DFT results

| Crystal | Symmetry | Method | Remark | Computed band gap [eV] |
|---|---|---|---|---|
| NaLiRhF5 | C2/c | r2SCAN meta-GGA | - | 1.81 |
| NaTl2YCl6 | R-3 | HSE06 hybrid DFT | - | 5.16 |
| Cs2DyErSe4 | P-3m1 | r²SCAN+rVV10 | 4f levels left out | 2.16 |
| C5H9ErN2O8 | C2221 | r²SCAN+rVV10 | 4f levels left out | 5.06 |